amorphous Si3N4 with 4.3 × 10¹⁴ F/cm² and 4.3 × 10¹⁴ NH/cm², etch step (*N)2SiF2 + H(g) → (*N)SiF2• + *NH (H• breaking the Si-N back bond, from the N side; once the site has reacted with 1 HF), initial bond lengths of one Si at the site: Si–F 1.58, 1.58 Å and Si–N 1.72, 1.74 Å, 1.74 Å bond cleaved, 1.16 nm² cell | r²SCAN+rVV10 (remark: one patch of a glass that a learned potential made; one site of one small amorphous model; the surface is metastable, as it has a lower form) | highest occupied level of the slab (before the step, relative to vacuum) -6.28 eV | lowest unoccupied level of the slab (before the step, relative to vacuum) -2.10 eV
α-cristobalite SiO2(101) at a hydroxyl coverage of 4.9 nm⁻² (one OH per silanol Si), reaction O-GeCl3* + H2O → O-GeCl2(OH)* + HCl (co-reactant's ligand exchange; following O-H* + GeCl4 → O-GeCl3* + HCl; the grafted Ge is bonded to one O of the surface), simulation cell of area 1.63 nm² | r²SCAN+rVV10 | highest occupied level of the slab (before the step, relative to vacuum) -8.19 eV | lowest unoccupied level of the slab (before the step, relative to vacuum) -3.06 eV | change in the cell's outward dipole (at the transition state, from the surface before the step) -0.38 e Å
clean Si(111)-2×2 adatom model, reaction SnCl4(g) → SnCl3* + Cl* (dissociative adsorption; SnCl3 goes to the Si rest atom and Cl to the Si adatom) at an adatom and the nearest rest atom (bare Si and bare Si), simulation cell of area 1.54 nm² | r²SCAN+rVV10 (remark: its k-points omit Γ, so the gap may be too wide) | highest occupied level of the slab (before the step, relative to vacuum) -5.13 eV | lowest unoccupied level of the slab (before the step, relative to vacuum) -4.34 eV
H/4H-SiC(0001) at a coverage of one H on every surface Si site, etch step (*C)SiF3 + HF(g) → *CH + SiF4(g) (HF breaking the last Si-C back bond; once the site has reacted with 2 HF), in-plane cell area of 0.98 nm² | r²SCAN+rVV10 (remark: on the hexagonally stacked one of this polytype's two terraces) | highest occupied level of the slab (before the step, relative to vacuum) -6.46 eV | lowest unoccupied level of the slab (before the step, relative to vacuum) -3.65 eV